Simulation summary

Crystal, Space group, Case, Functional, Remark, Result
diamond cubic Si, Fd-3m, "vacancy of Si next to interstitial H, net spin 1 μB at charge 0 and 2 μB at charge -1", DD-r2SCAN, the spin is unsure; such values missed their lab check, "relaxation energy (charge 0, from the geometry of charge -1) 0.18 eV; Huang Rhys factor (charge 0, from the geometry of charge -1) 13; effective phonon energy (charge 0, along the 0/-1 configuration coordinate) 14 meV; relaxation energy (charge -1, from the geometry of charge 0) 0.22 eV; Huang Rhys factor (charge -1, from the geometry of charge 0) 16; effective phonon energy (charge -1, along the 0/-1 configuration coordinate) 14 meV"
gaseous TeHF, -, name: fluorohydridotellurium, binary-encounter-Bethe (BEB) theory on Hartree-Fock orbitals with an ωB97M-V threshold, not checked against measurements, total electron-impact ionization cross section at 70 eV 5.91 Å²; total electron-impact ionization cross section at 100 eV 5.67 Å²; total electron-impact ionization cross section at 200 eV 4.46 Å²; total electron-impact ionization cross section at 500 eV 2.62 Å²; total electron-impact ionization cross section at 1000 eV 1.59 Å²